[r2SCAN meta-GGA] silicon, carbon–gallium defect pair (C_i–Ga_Si), charge 0, C2v symmetry: average distance between the defect C and its 2 neighbouring Si atoms in a supercell of 64 lattice sites sampled at a single k-point = 1.814 Å, net spin magnetic moment = 1 Bohr magnetons
[HSE06 at r²SCAN's lattice] alpha-quartz silica (P3_221, No. 154), copper–carbon defect pair (Cu_i–C_O), charge 0, C1 symmetry: mean C–Si distance (defect C to 2 Si neighbours) = 1.756 Å
[PBEsol at r²SCAN's lattice] beta-silicon nitride (P6_3/m, No. 176), germanium–carbon defect pair (Ge_Si–C_N), charge -1, C1 symmetry: mean C–Si distance (defect C to 2 Si neighbours) = 1.734 Å